tetragonal ZrVN2 in P4/mmm by LDA => density of states within about 0.2 eV of the Fermi level 0.731 states/eV per atom, mean Fermi velocity 4.599 10⁵ m/s, largest spin moment on one atom 0.000 μB
orthorhombic Li6CoMnN4 in I222, +1.5% biaxial strain in the (001) plane, other dimensions held by PBEsol (remark: doubtful) => density of states within about 0.4 eV of the Fermi level 0.410 states/eV per atom, energy relative to the unstrained cell 3.569 meV/atom, mean in-plane stress, positive in tension 4.723 GPa
tetragonal Cs2CaV4O12 in P4/mmm by PBE+U => net moment 0.00 μB per atom
InGa3N3As in P3m1 by PBE+D3(BJ) => density of states within about 0.2 eV of the Fermi level 0.120 states/eV per atom
Ag5PS4Cl2 in Amm2 by PBE+D3 => mean electron mass 0.23 electron masses
Ti4HCl in P2/m by PBEsol (remark: doubtful: it includes the strain energy of another functional's geometry) => energy of formation -0.36 eV per atom
Cr3PtN in Pm-3m, spins alternating (111) planes by PBE => volume 11.5 Å³ per atom
Ba3SrNb2O9 in P-3m1, +1.5% biaxial strain in the (0001) plane by LDA => mean electron mass 0.71 electron masses
L10 ZnPd in P4/mmm by r2SCAN => density of states within about 0.2 eV of the Fermi level 0.211 states/eV per atom, mean Fermi velocity 10.97 10⁵ m/s
B2NP in Imm2 by rVV10 => lattice constant a 2.882 Å, lattice constant b 28.26 Å, lattice constant c 5.076 Å, density 2.140 g/cm³, mean distance to the nearest neighbour 1.623 Å
tetragonal ScInAlN3 in I4mm, +1% biaxial strain in the (001) plane by PET-OMat-S (machine-learned potential) => volume 11.3 Å³ per atom
YAl2N3 in Cmc21 by PBEsol => mean electron mass 0.59 electron masses
GaAlN2 in P3m1, at 0.5 GPa by vdW-DF2 => lowest optical phonon at the zone centre (negative if imaginary) 184.9 cm⁻¹
trigonal In2B5AlN8 in P3m1 by PET-MAD-S 1.6 (machine-learned potential) (remark: without LO-TO splitting) => top optical phonon 1221 cm⁻¹
high quartz (SiO2), +1% uniaxial strain along [0001] by vdW-DF2 => energy relative to the unstrained cell 0.220 meV/atom, uniaxial stress, positive in tension 0.851 GPa
SnGe in Imm2, +2% uniaxial strain along [010] by r2SCAN => lattice constant a 4.317 Å, lattice constant b 4.421 Å, lattice constant c 18.32 Å, density 5.452 g/cm³, mean distance to the nearest neighbour 2.624 Å, shortest distance from Ge to its first shell of neighbours 2.547 Å